Simulation summary

At the DFT (r2SCAN) level, Ra2PtCmO6 [Fm-3m] shows a mean Bader basin volume (Ra) of 25.3 Å³, a mean Bader basin volume (Pt) of 11.9 Å³, a mean Bader basin volume (Cm) of 15.5 Å³ and a mean Bader basin volume (O) of 12.9 Å³.
At the DFT (r2SCAN) level, Hf15SiO32 [P1] shows a mean Bader basin volume (Hf) of 9.9 Å³, a mean Bader basin volume (Si) of 3.0 Å³ and a mean Bader basin volume (O) of 12.4 Å³.
At the DFT (r2SCAN) level, PdHf2 [Fd-3m] shows a mean Bader basin volume (Hf) of 17.4 Å³ and a mean Bader basin volume (Pd) of 25.0 Å³.
According to r2SCAN+rVV10, Ca2Ba3As4 [C2/m] has a mean Bader basin volume (Ba) of 29.8 Å³, a mean Bader basin volume (Ca) of 15.3 Å³ and a mean Bader basin volume (As) of 42.6 Å³.
At the DFT (r2SCAN) level, Ga7AgBa2 [P-4m2] shows a mean Bader basin volume (Ba) of 26.2 Å³, a mean Bader basin volume (Ag) of 23.2 Å³ and a mean Bader basin volume (Ga) of 21.5 Å³.
At the DFT (r2SCAN) level, TaTi4C4 [I4/m] shows a mean Bader basin volume (Ti) of 8.8 Å³, a mean Bader basin volume (Ta) of 16.7 Å³ and a mean Bader basin volume (C) of 12.8 Å³.
At the r2SCAN+U level, Ni5Te2O12 [C2] shows a mean Bader basin volume (Ni) of 8.6 Å³, a mean Bader basin volume (Te) of 8.6 Å³ and a mean Bader basin volume (O) of 12.9 Å³.
According to r2SCAN+rVV10, C14H14AgN5O3 [P2/c] has a mean Bader basin volume (Ag) of 23.0 Å³, a mean Bader basin volume (C) of 10.0 Å³, a mean Bader basin volume (O) of 15.9 Å³, a mean Bader basin volume (N) of 11.9 Å³ and a mean Bader basin volume (H) of 6.2 Å³.
At the DFT (r2SCAN) level, RuNi3La2 [R-3m] shows a mean Bader basin volume (La) of 19.3 Å³, a mean Bader basin volume (Ni) of 14.5 Å³ and a mean Bader basin volume (Ru) of 18.6 Å³.
According to DFT (r2SCAN), Pd2ZrY [P4/mmm] has a mean Bader basin volume (Y) of 16.3 Å³, a mean Bader basin volume (Zr) of 14.0 Å³ and a mean Bader basin volume (Pd) of 25.3 Å³.
According to DFT (r2SCAN), Sn3Y5P [P63/mcm] has a mean Bader basin volume (Y) of 17.5 Å³, a mean Bader basin volume (Sn) of 42.3 Å³ and a mean Bader basin volume (P) of 26.9 Å³.
According to DFT (r2SCAN), Co5HfSc2B2 [P4/mbm] has a mean Bader basin volume (Sc) of 9.8 Å³, a mean Bader basin volume (Hf) of 13.5 Å³, a mean Bader basin volume (Co) of 13.8 Å³ and a mean Bader basin volume (B) of 8.8 Å³.
At the DFT (r2SCAN) level, Mg5Ag6Au [Immm] shows a mean Bader basin volume (Mg) of 6.2 Å³, a mean Bader basin volume (Ag) of 26.3 Å³ and a mean Bader basin volume (Au) of 23.9 Å³.
According to r2SCAN+rVV10, C13H16ClN5O3PtS [P-1] has a mean Bader basin volume (Cl) of 31.5 Å³.
According to DFT (r2SCAN), Ti8Al2C3N3 [P-3m1] has a mean Bader basin volume (Ti) of 8.9 Å³, a mean Bader basin volume (Al) of 21.7 Å³, a mean Bader basin volume (C) of 12.4 Å³ and a mean Bader basin volume (N) of 11.5 Å³.
According to DFT (r2SCAN), AlAu4Ag2Ca [R-3m] has a mean Bader basin volume (Ca) of 12.1 Å³, a mean Bader basin volume (Ag) of 17.4 Å³, a mean Bader basin volume (Au) of 23.2 Å³ and a mean Bader basin volume (Al) of 7.5 Å³.
At the r2SCAN+rVV10 level, LaBa2TlSe4 [P2/m] shows a mean Bader basin volume (Tl) of 30.8 Å³, a mean Bader basin volume (Ba) of 28.2 Å³, a mean Bader basin volume (La) of 23.4 Å³ and a mean Bader basin volume (Se) of 39.2 Å³.
According to DFT (r2SCAN), BiPd8Mg2 [Immm] has a mean Bader basin volume (Mg) of 5.5 Å³, a mean Bader basin volume (Pd) of 19.3 Å³ and a mean Bader basin volume (Bi) of 18.2 Å³.
According to r2SCAN+U, Ni2La3RaO8 [Amm2] has a mean Bader basin volume (Ra) of 23.0 Å³, a mean Bader basin volume (La) of 18.3 Å³, a mean Bader basin volume (Ni) of 7.9 Å³ and a mean Bader basin volume (O) of 12.6 Å³.
At the r2SCAN+rVV10 level, Y5Te6 [C2/m] shows a mean Bader basin volume (Y) of 16.8 Å³ and a mean Bader basin volume (Te) of 42.7 Å³.
According to r2SCAN+rVV10, KHICl [Pm] has a mean Bader basin volume (K) of 22.6 Å³, a mean Bader basin volume (H) of 4.0 Å³, a mean Bader basin volume (I) of 56.9 Å³ and a mean Bader basin volume (Cl) of 36.5 Å³.
According to DFT (r2SCAN), PbTh2C [R-3m] has a mean Bader basin volume (Th) of 24.6 Å³, a mean Bader basin volume (Pb) of 36.7 Å³ and a mean Bader basin volume (C) of 16.4 Å³.
According to DFT (r2SCAN), NbZrB2 [Amm2] has a mean Bader basin volume (Zr) of 12.9 Å³, a mean Bader basin volume (Nb) of 15.0 Å³ and a mean Bader basin volume (B) of 10.9 Å³.
At the r2SCAN+rVV10 level, C18H17IO3 [P21] shows a mean Bader basin volume (C) of 9.5 Å³, a mean Bader basin volume (H) of 6.3 Å³, a mean Bader basin volume (O) of 15.6 Å³ and a mean Bader basin volume (I) of 47.9 Å³.